r2SCAN+rVV10 gives a polar tetragonal (P4mm) KNbO3(001) slab between the (001) faces of two short-circuited iron electrodes (17 cation planes thick, ending in KO, bcc Fe strained to fit the film, abrupt single-domain model, at the interface that the polarization points toward) (remark: not checked against measurements) an areal density of contacts from the film's O to the electrode's Fe of 6.3 per nm², a shortest length of contacts from the film's O to the electrode's Fe of 1.97 Å, a mean length of contacts from the film's O to the electrode's Fe of 1.97 Å, an areal density of contacts from the film's K to the electrode's Fe of 31.7 per nm², a shortest length of contacts from the film's K to the electrode's Fe of 2.68 Å and a mean length of contacts from the film's K to the electrode's Fe of 3.39 Å.